Calculated properties

r2SCAN predicts that an O atom (bonded to 2 In and 1 Ga; to 2 In, 1 Ga and 1 Zn without the defect; 3.70 Å from the defect) at an O vacancy (charge +2; the missing O was bonded to 1 In and 2 Ga; nearest metals Ga at 2.0 Å, In at 2.1 Å, In at 2.8 Å, Ga at 3.0 Å and Ga at 3.1 Å) in non-crystalline InGaZnO4 formed by cooling at 270 kelvin per picosecond (remark: not checked against measurements; a learned potential made the glass; without the cell's charged background, about 0.2 eV higher per unit of positive charge; with the core hole its sign may differ) has an initial-state O 1s binding-energy shift (relative to its element's mean in the defect-free film) of 0.12 eV and an initial-state O 1s binding-energy shift (relative to the same atom without the defect) of 0.31 eV.
binary-encounter-Bethe (BEB) theory on G0W0 levels//ωB97X-D3(BJ) gives gaseous InH(NEtMe) (name: (ethylmethylamido)hydridoindium) (remark: not checked against measurements) an electron energy at the peak of the ionization cross section of 72 eV.
r²SCAN+rVV10 gives GaN(0001) with 0.75 ML F (relative to top-layer Ga) and 7.6 HF nm⁻² adsorbed (1.05 nm² surface cell) (remark: a rebuilt layer, which a real surface needn't reach; from a provisional projection; the polar slab has an unscreened field) a mean ICOHP of the intact back bonds to F before the modification (lifted surface Ga bonded to 3 F of the added atoms) of -4.37 eV and a mean ICOHP of the intact back bonds to F after the modification (lifted surface Ga bonded to 3 F of the added atoms) of -4.29 eV.
optB86b-vdW on r²SCAN geometries gives In replacing Ni (In_Ni) in orthorhombic Ni2Si in Pnma (most stable of the symmetry-inequivalent sites, chemical-potential limits from the pure elements or the onset of spontaneous vacancies, other compounds neglected) (remark: not checked against measurements) a solution energy (Ni-rich, In from bulk In) of 2.99 eV and a solution energy (Si-rich, In from bulk In) of 2.18 eV.
PBEsol ΔSCF on r²SCAN+rVV10 geometries predicts that a surface Ge atom (bonded to 3 Ge, and to Ga of the adsorbate; 0.2 Å below the adsorbate-free surface's top heavy atom; one of 2 alike) beside reacted GaEt3 (split into C4H10Ga (on Ge) and C2H5 (on Ge)) on bare (100)-oriented germanium surface with asymmetric dimers in a primitive (2×2) pattern (surface concentration Γ = 0.78 nm⁻²) (remark: its lab check passed, but had no case like this; a 3p hole stands in for the 3d one; other products may be lower) has a core-level Ge 3d5/2 binding energy (from the vacuum level of the adsorbate-free surface, calibrated to one measured line) of 33.30 eV and a core-level Ge 3d5/2 binding-energy shift (relative to the substrate's own line) of -0.52 eV.
harmonic transition-state theory on RPBE//rev-vdW-DF2 predicts that dissociation of adsorbed SiCl3OH into adsorbed SiCl3 and OH on the Si-terminated (112) surface of tetragonal WSi2 carrying 12.9 O atoms per nm² (surface cell area 1.24 nm²) (remark: the surface itself rearranges; may include a further rebuilding of the surface; only an estimate, as no saddle converged) has a log10 of the reaction probability per collision from the gas (300 °C, if the layer doesn't block it) of -20.8.
PBEsol on r²SCAN+rVV10 geometries gives a polar Pca2_1 HfO2(001) slab between the O faces of two RuO2(100) electrodes shorted together (8 cation planes thick, rutile RuO2 strained to fit the film, abrupt single-domain model, polarization counted from cubic fluorite, polarized from bottom to top, with one O moved from the film's outermost layer into the electrode at the top interface, one per 79 Å², neutral cell) (remark: the same calculation in r2SCAN+rVV10 missed its lab check; an electrode reconstructed; an energy is sensitive to spin) an energy to move that O into the electrode of 5.32 eV.
RPBE predicts that N2H4/Pd(111), clean surface (molecularly adsorbed at 0.95 per nm²) (remark: the same calculation in r2SCAN+rVV10 missed its lab check) has an adsorption energy (negative if bound) of -0.56 eV.
r2SCAN gives an H atom (of a hydroxyl; nearest O at 0.971 and 2.35 Å; its O has In at 2.17 Å (which has 6 O), In at 2.21 Å (5 O), In at 2.38 Å (6 O)) at interstitial H (charge +1; as a hydroxyl; nearest metals In at 2.7 Å, In at 2.7 Å, In at 2.7 Å, In at 3.2 Å and In at 3.8 Å) in a-In2O3 (remark: such values missed their lab check, which had only other elements; a learned potential made the glass; the structure isn't a minimum in HSE06) a quadrupole coupling C_Q of ²H of 0.287 MHz and a field-gradient asymmetry η of 0.03.
HSE06 gives Li on Al's site next to interstitial H in wurtzite AlN in P63mc (charge 0, spin 1/2, about Cs symmetry, nucleus: H with 1 N at 1.01 Å and 1 Li at 1.83 Å, part of the defect, 2.77 Å from the atom with the most spin) a principal ¹H hyperfine value (smallest in size) of -2.03 MHz, a principal ¹H hyperfine value (middle in size) of -3.20 MHz and a principal ¹H hyperfine value (largest in size) of 8.09 MHz.
r²SCAN+rVV10//rev-vdW-DF2 gives the reaction HfCp2Cl2* → HfCpCl2* + (Cp)* on Hf/N-terminated HfN(100) (remark: the same calculation in rev-vdW-DF2 missed its lab check; DFT didn't follow the whole path) an activation barrier from the adsorbed reactant of 0.02 eV and an energy of the transition state relative to the gas-phase reactant of -2.25 eV.
G0W0@ωB97X-D3(BJ)//ωB97X-D3(BJ) gives gaseous RuMeF2 (name: difluoro(methyl)ruthenium) (remark: not checked against measurements) a binding energy of occupied level 7 (counted from the highest, with levels of like energy grouped) of 13.7 eV, a binding energy of occupied level 8 (counted from the highest, with levels of like energy grouped) of 14.2 eV, a binding energy of occupied level 9 (counted from the highest, with levels of like energy grouped) of 14.4 eV, a binding energy of occupied level 10 (counted from the highest, with levels of like energy grouped) of 14.6 eV, a binding energy of occupied level 11 (counted from the highest, with levels of like energy grouped) of 15.0 eV and a binding energy of occupied level 12 (counted from the highest, with levels of like energy grouped) of 15.3 eV.
DLPNO-CCSD(T)/CBS//B3LYP-D4 plus ωB97M-V/SMD solvation gives solution-phase (water) cleavage of Si-H in cluster SiH(CH3)2-H representing H-rich SiC or SiCO, by OH⁻ (1 M etchant, 3 more waters treated explicitly, associative channel) (remark: this method missed its lab check) a Gibbs energy of the reactant complex relative to the separated reactants (25 °C) of 29.2 kJ/mol, a Gibbs energy of the first transition state relative to the separated reactants (Si-O forms, 25 °C) of 74.9 kJ/mol, a Gibbs energy of the first intermediate relative to the separated reactants (adduct, 25 °C) of 68.1 kJ/mol, a Gibbs energy of the second transition state relative to the separated reactants (Si-H breaks, 25 °C) of 83.6 kJ/mol, a Gibbs energy of the second intermediate relative to the separated reactants (with the bond broken and a new group on the center, 25 °C) of 45.0 kJ/mol and a Gibbs energy of the product complex relative to the separated reactants (25 °C) of -71.1 kJ/mol.
r2SCAN predicts that an O atom (bonded to 1 Ga and 2 Zn; 3.04 Å from the defect) at interstitial H (charge -1; as a hydroxyl; nearest metals Ga at 2.5 Å, Zn at 2.5 Å, In at 3.0 Å, In at 3.0 Å and Ga at 3.0 Å) in amorphous In-Ga-Zn oxide (In:Ga:Zn = 1:3:6) (remark: such values missed their lab check; a learned potential made the glass; it may ionize in a larger cell; metals trap two of the electrons, and in HSE06 such forms are almost never as stable as charge +1) has a quadrupole coupling C_Q of ¹⁷O of 3.86 MHz and a field-gradient asymmetry η of 0.86.
r2SCAN gives Re diffusion along the Σ7 (21-30)[0001] symmetric tilt grain boundary in hcp Ru (remark: this method missed its lab check; may depend on the cell's width) an activation energy in the easiest direction minus the bulk's of -2.86 eV and an activation energy in the easiest direction minus the bulk's, plus the segregation energy of -3.01 eV.
RPBE//r²SCAN+rVV10 gives the reaction O-H* + ReF6 → O-ReF5* + HF (first ligand exchange) on α-cristobalite SiO2(101) with 4.9 single Si-OH groups per nm² (1.63 nm² surface cell) (remark: r2SCAN+rVV10 missed its lab check on barriers) an activation barrier (from the adsorbed state) of 1.17 eV, a transition-state energy (relative to the separated reactants) of 1.40 eV, a reverse barrier (from the adsorbed products) of 0.71 eV and an overall barrier (largest rise from any state to a later one, desorption included) of 1.40 eV.